Q: What does r2SCAN+rVV10 give for the point defect Sb_Se in monoclinic diarsenic triselenide (C2/m) (4i site, CN = 3 (As), mean d = 2.58 Å)?
A: The Bader charge of the Sb atom in charge state +3 is 0.79 e, the Bader charge of the Sb atom in charge state +1 is 0.63 e and the Bader charge of the Sb atom in charge state -1 is 0.27 e.

Q: What does r2SCAN meta-GGA give for the point defect Sb_Si in zincblende Ge0.5Si0.5?
A: The Bader charge of the Sb atom in charge state +1 is -0.01 e.

Q: What does r2SCAN meta-GGA give for the point defect Sb_Al in monoclinic ordered Sc0.125Al0.875N (Cm) (ordered compound, not a random alloy, Wyckoff site 2a, 4 × N at d_avg = 1.91 Å)?
A: The Bader charge of the Sb atom in charge state +2 is 2.36 e, the Bader charge of the Sb atom in charge state +1 is 1.83 e, the Bader charge of the Sb atom in charge state 0 is 1.47 e, the Bader charge of the Sb atom in charge state -1 is 0.95 e and the Bader charge of the Sb atom in charge state -2 is 0.41 e.

Task: estimate the r2SCAN meta-GGA result for the point defect Sb_Zr in zircon (ZrSiO4).
Answer: Bader charge of the Sb atom in charge state +1 3.15 e and Bader charge of the Sb atom in charge state -1 2.17 e

Task: estimate the r2SCAN+rVV10 result for the point defect Sb_W in 2H-tungsten(IV) sulfide (P63/mmc).
Answer: Bader charge of the Sb atom in charge state 0 1.52 e, Bader charge of the Sb atom in charge state -1 1.54 e and Bader charge of the Sb atom in charge state -2 1.37 e

Task: estimate the r2SCAN meta-GGA result for the point defect Sb_Zr in ferroelectric orthorhombic zirconium(IV) oxide.
Answer: Bader charge of the Sb atom in charge state +1 3.06 e and Bader charge of the Sb atom in charge state -1 2.08 e

Q: What does r2SCAN meta-GGA give for Sb on C's site in 3C-SiC (F-43m)?
A: The Bader charge of the Sb atom in charge state +1 is -1.68 e.

Task: estimate the r2SCAN+rVV10 result for the point defect Sb_Se in gamma-indium(II) selenide (site 3a, first coordination shell 3 × In, average site–In distance 2.65 Å).
Answer: Bader charge of the Sb atom in charge state 0 -0.28 e and Bader charge of the Sb atom in charge state -1 -0.33 e

Q: What does r2SCAN meta-GGA give for the point defect Sb_Nb in trigonal lithium metaniobate (remark: this charge state isn't settled)?
A: The Bader charge of the Sb atom in charge state +4 is 3.01 e, the Bader charge of the Sb atom in charge state +3 is 3.04 e, the Bader charge of the Sb atom in charge state 0 is 3.12 e and the Bader charge of the Sb atom in charge state -2 is 2.22 e.

Task: estimate the r2SCAN meta-GGA result for the point defect Sb_C in cubic diamond (carbon).
Answer: Bader charge of the Sb atom in charge state +1 2.08 e and Bader charge of the Sb atom in charge state 0 2.03 e

Q: What does r2SCAN meta-GGA give for the point defect Sb_Mg in B1 magnesium monoxide?
A: The Bader charge of the Sb atom in charge state +3 is 3.04 e, the Bader charge of the Sb atom in charge state +1 is 1.87 e, the Bader charge of the Sb atom in charge state 0 is 1.21 e and the Bader charge of the Sb atom in charge state -1 is 0.55 e.

Q: What does r2SCAN meta-GGA give for Sb on Ca's site in CaF2 (Fm-3m) (remark: this charge state isn't settled)?
A: The Bader charge of the Sb atom in charge state -5 is -1.97 e.

Task: estimate the r2SCAN+rVV10 result for the point defect Sb_Se in cristobalite-like germanium(IV) selenide (I-42d).
Answer: Bader charge of the Sb atom in charge state +1 0.61 e, Bader charge of the Sb atom in charge state 0 0.32 e and Bader charge of the Sb atom in charge state -1 0.12 e

Q: What does r2SCAN+rVV10 give for the point defect Sb_S in 3R-moly disulfide (R3m) (site 3a, first coordination shell 3 × Mo, average site–Mo distance 2.40 Å)?
A: The Bader charge of the Sb atom in charge state -1 is 0.17 e.

Q: What does r2SCAN meta-GGA give for Sb on Zn's site in zinc-blende ZnSe (F-43m)?
A: The Bader charge of the Sb atom in charge state +2 is 1.07 e, the Bader charge of the Sb atom in charge state +1 is 1.01 e, the Bader charge of the Sb atom in charge state 0 is 0.69 e and the Bader charge of the Sb atom in charge state -1 is 0.43 e.

Task: estimate the r2SCAN meta-GGA result for Sb on Hf's site in HfZrO4 (Cmmm).
Answer: Bader charge of the Sb atom in charge state +1 3.10 e and Bader charge of the Sb atom in charge state -1 2.09 e